Within SevenNet-0 (machine-learned potential), the (010) ordered ZnS0.25Se0.75 surface (Cm) (9.8 Å film) is found to have an E_surf of 0.36 J/m².

CsKTaBr4I2 (I-4m2) was studied in vdW-DF2, where its calculated band gap equals 0.00 eV.

the (10-10) Ti3ZnN surface (P63/mmc) (14.7 Å film) was studied in LDA, where its density of states N(E) averaged over approximately EF ± 0.2 eV equals 0.710 states/eV per atom.

Within optB88-vdW, the (110) Sr3Al2Ge4 surface (C2/m) (15.8 Å film) (remark: doubtful: it includes the strain energy of another functional's geometry) is found to have an E_surf of 0.82 J/m².

La3Bi2Se (P-3m1) was studied in PET-OMat-S (machine-learned potential), where its softest optical mode frequency at q = 0 (negative if unstable) equals 59.69 cm-1.

Within HSE, the (11-20) LaScO3 surface (P-6m2) (17.8 Å film) is found to have a mean NN distance of 2.159 angstrom, a distance between the top and bottom atomic planes of the slab of 17.55 angstrom and a smallest interatomic separation of 1.892 angstrom.

Within LAK, Mg4SeO3 (Pm-3m) (remark: doubtful: the cell and its end members may not have kept one structure) is found to have a formation energy referenced to the Fm-3m phases of MgO and MgSe of 562.2 meV per atom.

Ta4GaSe4S4 (F-43m) was studied in HSE, where its density of states N(E) averaged over approximately EF ± 0.4 eV equals 0.483 states/eV per atom.

Within GAM, H3CdSI3 (P1) (remark: doubtful) is found to have a harmonic mean of the directional hole effective masses of 1.000 m_0.

The (111) surface of Rh3Ni (Pm-3m) (6.4 Å film) was studied in HSE, where its calculated band gap equals 0.00 eV.

the (010) La3ScO6 surface (Amm2) (18.7 Å film) was studied in GGA-PBEsol, where its calculated min. direct gap equals 3.032 eV.

MgZn2F6 (P-31m) was studied in SevenNet-0 (machine-learned potential) (remark: without LO-TO splitting), where its highest optical phonon frequency at Γ equals 450 cm-1.